At the harmonic transition-state theory on optB88-vdW//rev-vdW-DF2 level, the step HCOOH* + Br* → HCOO* + HBr* on Mo(321) with a preadsorbed Br coverage of 6.3 nm⁻² (simulation cell of 1.11 nm² in the surface plane) (remark: the same calculation in rev-vdW-DF2 missed its lab check on clean surfaces' barriers; the layer rearranges into a higher form than its reference, and a lower one may exist) shows a log10 of the forward rate constant in s⁻¹ at 200 °C, per site at unit coverages of 2.3, a log10 of the forward rate constant in s⁻¹ at 300 °C, per site at unit coverages of 4.3, a log10 of the forward rate constant in s⁻¹ at 400 °C, per site at unit coverages of 5.7 and a base-10 logarithm of the per-site reverse rate constant in s⁻¹ at 300 °C and unit coverages of 8.6.
According to harmonic transition-state theory on r²SCAN+rVV10//rev-vdW-DF2, the reaction Ni(tmeda)Cl* → Ni(tmeda)* + Cl* on Al-terminated NiAl(100) (tmeda: tetramethylethylenediamine) (remark: the same calculation in rev-vdW-DF2 missed its lab check on barriers) has a log10 of the rate constant of the forward reaction in s⁻¹ at 200 °C of 10.1, a log10 of the rate constant of the forward reaction in s⁻¹ at 300 °C of 10.5, a log10 of the rate constant of the forward reaction in s⁻¹ at 400 °C of 10.8 and a base-10 logarithm of the per-site reverse rate constant in s⁻¹ at 300 °C and unit coverages of 10.1.
At the harmonic transition-state theory on optB88-vdW//rev-vdW-DF2 level, the elementary step Al(N(CH₃)₂)F₂* ⟶ AlF₂* + N(CH₃)₂* on Al/Ru-terminated RuAl(110) (remark: the same calculation in rev-vdW-DF2 missed its lab check on barriers) shows a log10 of the rate constant of the forward reaction in s⁻¹ at 200 °C of 6.2, a log10 of the rate constant of the forward reaction in s⁻¹ at 300 °C of 7.3, a log10 of the rate constant of the forward reaction in s⁻¹ at 400 °C of 8.1, a base-10 logarithm of the per-site reverse rate constant in s⁻¹ at 300 °C and unit coverages of 11.1 and a log10 of the reaction probability per gas-surface collision at 300 °C of 0.0.
At the harmonic transition-state theory on RPBE//rev-vdW-DF2 level, Ru(CH₂CHCHCH₂)(CO)₃* → Ru(CH₂CHCHCH)(CO)₃* + H* on Ru(0001) precovered with 7.5 NH/nm² (simulation cell of 1.59 nm² in the surface plane) (remark: a ligand is bound by another atom than usual; the layer has a lower arrangement that the search missed; may be too fast, as any rise to the separated fragments isn't counted; the reactant is unbound in this method, so this means little) shows a log10 of the rate constant of the forward reaction in s⁻¹ at 200 °C of 5.6, a log10 of the rate constant of the forward reaction in s⁻¹ at 300 °C of 6.8 and a log10 of the rate constant of the forward reaction in s⁻¹ at 400 °C of 7.7.
According to harmonic transition-state theory on r²SCAN+rVV10//rev-vdW-DF2, the reaction TiCpCl3* → TiCl3* + (Cp)* on Al-terminated γ-TiAl(110) precovered with 5.8 C2H5 per nm² (simulation cell of 1.37 nm² in the surface plane) (remark: the same calculation in rev-vdW-DF2 missed its lab check on clean surfaces' barriers; the surface itself rearranges; the energy of spin polarization is rev-vdW-DF2's; the layer rearranges into a higher form than its reference, and a lower one may exist; may include a further rebuilding of the surface; only an estimate, as no saddle converged; the slab's lower magnetic state isn't used; may be too fast, as any rise to the separated fragments isn't counted) has a log10 of the rate constant of the forward reaction in s⁻¹ at 200 °C of -29.7, a log10 of the rate constant of the forward reaction in s⁻¹ at 300 °C of -22.3, a log10 of the rate constant of the forward reaction in s⁻¹ at 400 °C of -17.1 and a decadic logarithm of the reactive sticking coefficient at 300 °C in the absence of blocking by the layer of -34.6.
According to harmonic transition-state theory on RPBE//rev-vdW-DF2, the reaction Ti(cyclo[CCHCHCHCH])(CH3)2(Cp)* → Ti(CH3)2(Cp)* + cyclo[CCHCHCHCH]* on Si/Ti-terminated C54-TiSi2(131) (axes a < b < c) (remark: an adsorbate's ring lies on the surface, and has nearly left its metal) has a log10 of the rate constant of the forward reaction in s⁻¹ at 200 °C of 3.5, a log10 of the rate constant of the forward reaction in s⁻¹ at 300 °C of 5.3 and a log10 of the rate constant of the forward reaction in s⁻¹ at 400 °C of 6.6.
According to harmonic transition-state theory on optB88-vdW//rev-vdW-DF2, CH₃CH(CH₂)CH₃* → CH₃C(CH₂)CH₃* + H* on the Al-terminated Ni₂Al₃(101̄1) surface (remark: the same calculation in rev-vdW-DF2 missed its lab check on barriers; the barrier may be too low, as DFT didn't follow the whole path) has a log10 of the rate constant of the forward reaction in s⁻¹ at 200 °C of 4.8, a log10 of the rate constant of the forward reaction in s⁻¹ at 300 °C of 6.2, a log10 of the rate constant of the forward reaction in s⁻¹ at 400 °C of 7.3 and a base-10 logarithm of the per-site reverse rate constant in s⁻¹ at 300 °C and unit coverages of 3.7.
According to harmonic transition-state theory on rev-vdW-DF2, the reaction Hf(N(CH3)2)3Cp(NH)* → Hf(N(CH3)2)2Cp(NH)* + N(CH3)2* on Hf/N-terminated HfN(100) (remark: this method missed its lab check on barriers) has a log10 of the rate constant of the forward reaction in s⁻¹ at 200 °C of 8.4, a log10 of the rate constant of the forward reaction in s⁻¹ at 300 °C of 9.3, a log10 of the rate constant of the forward reaction in s⁻¹ at 400 °C of 9.8 and a base-10 logarithm of the per-site reverse rate constant in s⁻¹ at 300 °C and unit coverages of 4.2.
At the harmonic transition-state theory on optB88-vdW//rev-vdW-DF2 level, fluorine transfer from adsorbed SiF₂N(CH₃)₂ to the Si-terminated HfSi(210) surface (b < c < a setting) to form adsorbed SiFN(CH₃)₂ (remark: the same calculation in rev-vdW-DF2 missed its lab check on barriers) shows a log10 of the rate constant of the forward reaction in s⁻¹ at 200 °C of 10.4, a log10 of the rate constant of the forward reaction in s⁻¹ at 300 °C of 10.9, a log10 of the rate constant of the forward reaction in s⁻¹ at 400 °C of 11.2 and a base-10 logarithm of the per-site reverse rate constant in s⁻¹ at 300 °C and unit coverages of 8.5.
According to harmonic transition-state theory on optB88-vdW//rev-vdW-DF2, the dissociation of adsorbed SiHF₂ into adsorbed SiF₂ and H on Pt(111) (remark: the same calculation in rev-vdW-DF2 missed its lab check on barriers; the saddle is mainly another motion than the bond's breaking) has a log10 of the rate constant of the forward reaction in s⁻¹ at 200 °C of 11.5, a log10 of the rate constant of the forward reaction in s⁻¹ at 300 °C of 11.6, a log10 of the rate constant of the forward reaction in s⁻¹ at 400 °C of 11.7 and a base-10 logarithm of the per-site reverse rate constant in s⁻¹ at 300 °C and unit coverages of 3.6.
At the harmonic transition-state theory on optB88-vdW//rev-vdW-DF2 level, the reaction CO* → C* + O* on Si-terminated NbSi2(10-12) precovered with 11.7 O per nm² (simulation cell of 1.53 nm² in the surface plane) (remark: the same calculation in rev-vdW-DF2 missed its lab check on clean surfaces' barriers; the surface itself rearranges; the layer rearranges into a higher form than its reference, and a lower one may exist; the layer has a lower arrangement that the search missed; may include a further rebuilding of the surface) shows a log10 of the rate constant of the forward reaction in s⁻¹ at 200 °C of 8.8, a log10 of the rate constant of the forward reaction in s⁻¹ at 300 °C of 9.3 and a log10 of the rate constant of the forward reaction in s⁻¹ at 400 °C of 9.7.
At the harmonic transition-state theory on RPBE//rev-vdW-DF2 level, the reaction SiH2Cl2* → SiHCl2* + H* on Si-terminated tetragonal WSi2(112) precovered with 18.5 W per nm² (1.24 nm² cell) (remark: the surface itself rearranges; an adsorbed state may be short-lived; it may split as it lands; the layer is metastable; only an estimate, as no saddle converged; may be too fast, as any rise to the separated fragments isn't counted; a reactant or product has no intact minimum; further bonds break past the saddle) shows a log10 of the rate constant of the forward reaction in s⁻¹ at 200 °C of 12.7, a log10 of the rate constant of the forward reaction in s⁻¹ at 300 °C of 12.9 and a log10 of the rate constant of the forward reaction in s⁻¹ at 400 °C of 13.0.
At the harmonic transition-state theory on r²SCAN+rVV10//rev-vdW-DF2 level, SiH₂I₂* → SiH₂I* + I* on Si-terminated PtSi(011) (b < a < c) with 5.1 F nm⁻² preadsorbed (simulation cell of 1.58 nm² in the surface plane) (remark: the same calculation in rev-vdW-DF2 missed its lab check on clean surfaces' barriers; it may split as it lands; the barrier may be too high, as the path starts above the reactants' lowest state; the surface itself rearranges; the layer rearranges into a higher form than its reference, and a lower one may exist) shows a log10 of the rate constant of the forward reaction in s⁻¹ at 200 °C of 0.5, a log10 of the rate constant of the forward reaction in s⁻¹ at 300 °C of 2.7 and a log10 of the rate constant of the forward reaction in s⁻¹ at 400 °C of 4.2.
At the harmonic transition-state theory on rev-vdW-DF2 level, the reaction hfac* → CF3C(O)CC(CF3)O* + H* on Al/Cu-terminated θ-CuAl2(101) (hfac: hexafluoroacetylacetonate) (remark: this method missed its lab check on barriers; the surface itself rearranges) shows a log10 of the rate constant of the forward reaction in s⁻¹ at 200 °C of -1.8, a log10 of the rate constant of the forward reaction in s⁻¹ at 300 °C of 0.8, a log10 of the rate constant of the forward reaction in s⁻¹ at 400 °C of 2.7 and a base-10 logarithm of the per-site reverse rate constant in s⁻¹ at 300 °C and unit coverages of 3.0.
At the harmonic transition-state theory on rev-vdW-DF2 level, the reaction SiClI3* → SiI3* + Cl* on Mo/Si-terminated tetragonal MoSi2(110) (remark: this method missed its lab check on barriers) shows a log10 of the rate constant of the forward reaction in s⁻¹ at 200 °C of 7.0, a log10 of the rate constant of the forward reaction in s⁻¹ at 300 °C of 7.9, a log10 of the rate constant of the forward reaction in s⁻¹ at 400 °C of 8.6, a base-10 logarithm of the per-site reverse rate constant in s⁻¹ at 300 °C and unit coverages of 2.9 and a log10 of the reaction probability per gas-surface collision at 300 °C of 0.0.
At the harmonic transition-state theory on RPBE//rev-vdW-DF2 level, SiH₂SiH₂* → 2 SiH₂* on Co/Si-terminated CoSi₂(110) (remark: the saddle has no imaginary mode on a rigid slab; the barrier may be far too high, as the path may not begin at the reactant's lowest pose) shows a log10 of the rate constant of the forward reaction in s⁻¹ at 200 °C of 3.3, a log10 of the rate constant of the forward reaction in s⁻¹ at 300 °C of 5.1, a log10 of the rate constant of the forward reaction in s⁻¹ at 400 °C of 6.4 and a base-10 logarithm of the per-site reverse rate constant in s⁻¹ at 300 °C and unit coverages of 8.2.